With r²SCAN on HSE06 geometries, we obtain for the (Ca_Al + V_Al) complex in corundum (aluminum(III) oxide) (charge -3, spin 1/2, about C1 symmetry, nucleus: Al with 6 O at 1.82 to 1.97 Å, 3.86 Å from the atom with the most spin) (remark: the sign means little, as η is near 1) a ²⁷Al quadrupolar coupling constant of -2.34 MHz.
With HSE06 hybrid DFT, we obtain for the (Mg_Al + H_i) complex in w-aluminium nitride (charge -1, spin 1/2, about Cs symmetry, nucleus: Al with 4 N at 1.87 to 1.92 Å and 1 H at 1.97 Å, 1.97 Å from the atom with the most spin, mean of 2 alike) (remark: this charge is never the stable one) a ²⁷Al quadrupolar coupling constant of -1.72 MHz, an asymmetry of the EFG tensor of 0.43, a Voronoi atomic spin population ρ of 0.004 electrons, a PAW-sphere s spin population of the atom of -0.002 electrons, a Np↑ − Np↓ in the atom's PAW sphere of -0.003 electrons and an integrated d spin density inside the atomic PAW sphere of 0.007 electrons.
Calculations on the (Al_C + Be_C) complex in diamond (carbon) (charge 0, spin 1/2, about Cs symmetry, nucleus: Al with 6 C at 1.87 to 2.22 Å and 1 Be at 1.94 Å, part of the defect, 1.97 Å from the atom with the most spin) with r²SCAN on HSE06 geometries (remark: the sign means little, as η is near 1) yield a ²⁷Al quadrupolar coupling constant of 9.05 MHz.
Calculations on the (Al_Ga + F_i) complex in wurtzite gallium mononitride (charge 0, spin 1/2, about Cs symmetry, nucleus: Al with 1 F at 1.72 Å and 3 N at 1.87 to 1.88 Å, part of the defect, 3.11 Å from the atom with the most spin) with PBEsol on HSE06 geometries (remark: this charge is never the stable one) yield a ²⁷Al quadrupolar coupling constant of 17.3 MHz and a Voronoi atomic spin population ρ of 0.000 electrons.